Computed values

When tetragonal CdCl₄Sr in I4₁/a is calculated with r2SCAN+rVV10, the in-plane (ab) electron effective mass is 0.43 m_0 and the electron effective mass along c is 0.59 m_0.

We ran r2SCAN+rVV10 on K2PdTe2 in Immm and found that its electron effective mass m_e* along the a direction is 0.27 m_0, its electron effective mass along [010] is 0.31 m_0 and its electron effective mass along c is 16 m_0.

When monoclinic CeCs₃Pu₂Te₆ in C2/m is calculated with r2SCAN+rVV10, the electron effective mass along [010] is 13 m_0 and the electron effective mass m_e* along the a direction is 14 m_0.

When monoclinic LaPS₄ in P2₁/m is calculated with r2SCAN+rVV10, the electron effective mass along [010] is 0.75 m_0, the electron effective mass at 11° from the normal to the bc plane is 0.90 m_0 and the conduction-band effective mass at 11° from the c axis is 2.1 m_0.

We ran r2SCAN meta-GGA on rhombohedral F₆INa in R3̄ and found that its in-plane (ab) electron effective mass is 4.3 m_0 and its electron effective mass along c is 3.4 m_0.

When monoclinic F₂LiO₂P in C2/c is calculated with r2SCAN meta-GGA, the effective mass of electrons at an angle of 3° to the normal of the ab plane is 0.66 m_0, the electron effective mass along [010] is 0.67 m_0 and the conduction-band effective mass at 3° from the a axis is 0.68 m_0.

When trigonal Cu₂F₉NaRb₃ in P3̄m1 is calculated with r2SCAN meta-GGA, the in-plane (ab) electron effective mass is 18 m_0.

We ran r2SCAN+rVV10 on orthorhombic Br₂H₃I in Cmc2₁ and found that its electron effective mass along c is 0.30 m_0 and its electron effective mass along [010] is 0.31 m_0.

When trigonal Ga₂O₈Sr₃Zr in P3̄m1 is calculated with r2SCAN meta-GGA, the in-plane (ab) electron effective mass is 0.48 m_0 and the electron effective mass along c is 0.49 m_0.

When orthorhombic HLiS in Ama2 is calculated with r2SCAN meta-GGA, the electron effective mass along [010] is 0.46 m_0, the electron effective mass along c is 0.50 m_0 and the electron effective mass m_e* along the a direction is 0.88 m_0.

When rhombohedral Br₈CsTlV₂ in R3̄ is calculated with r2SCAN+U+rVV10, the in-plane (ab) electron effective mass is 11 m_0 and the electron effective mass along c is 11 m_0.

We ran r2SCAN+rVV10 on monoclinic C₁₁H₁₂O₃ in C2 and found that its electron effective mass along [010] is 3.2 m_0, its effective mass of electrons at an angle of 20° to the normal of the ab plane is 22 m_0 and its m_e* at 8° from [101̄] is 39 m_0.

When tetragonal As₂GdO₂YZn₂ in P4mm is calculated with r2SCAN meta-GGA, the in-plane (ab) electron effective mass is 0.31 m_0 and the electron effective mass along c is 1.2 m_0.

When trigonal BaFeO₆Rh in P312 is calculated with r2SCAN+U, the in-plane (ab) electron effective mass is 18 m_0.

We ran r2SCAN meta-GGA on tetragonal H₇Mg₂Sm in P4₁2₁2 and found that its in-plane (ab) electron effective mass is 1.1 m_0 and its electron effective mass along c is 1.9 m_0.

When NiNb2Te2O10 in P-1 is calculated with r2SCAN+U, the m_e* at 18° from [111̄] is 1.0 m_0, the m_e* at 8° from [011] is 1.6 m_0 and the m_e* at 23° from [11̄0] is 2.5 m_0.

We ran r2SCAN+rVV10 on rhombohedral Se₂Te in R3̄m and found that its in-plane (ab) electron effective mass is 0.098 m_0 and its electron effective mass along c is 0.12 m_0.

When HP-B₃KO₅ in C2/c is calculated with r2SCAN meta-GGA, the m_e* at 6° from [101] is 0.55 m_0, the electron effective mass along [010] is 0.69 m_0 and the m_e* at 2° from [101̄] is 0.77 m_0.

When monoclinic InNaO₇P₂ in P2₁/c is calculated with r2SCAN meta-GGA, the electron effective mass along c is 0.47 m_0, the electron effective mass along [010] is 0.50 m_0 and the m_e* (⊥ bc) is 0.55 m_0.

We ran r2SCAN meta-GGA on Li8SiO6 in P63cm and found that its in-plane (ab) electron effective mass is 0.65 m_0 and its electron effective mass along c is 0.66 m_0.

When K2S in P63/mmc is calculated with r2SCAN+rVV10, the in-plane (ab) electron effective mass is 0.33 m_0 and the electron effective mass along c is 0.36 m_0.

When monoclinic F₅NaTc in C2/c is calculated with r2SCAN meta-GGA, the electron effective mass along c is 0.57 m_0 and the electron effective mass along [010] is 36 m_0.

We ran r2SCAN meta-GGA on orthorhombic BClEuF₄ in Pmn2₁ and found that its electron effective mass along c is 1.2 m_0, its electron effective mass m_e* along the a direction is 1.4 m_0 and its electron effective mass along [010] is 2.4 m_0.

We ran r2SCAN meta-GGA on orthorhombic Ag₂O in Ibam and found that its electron effective mass along c is 0.66 m_0, its electron effective mass m_e* along the a direction is 0.97 m_0 and its electron effective mass along [010] is 0.99 m_0. Experimentally, Ag2O (Pn-3m) has an electron mass of 0.7 m_e.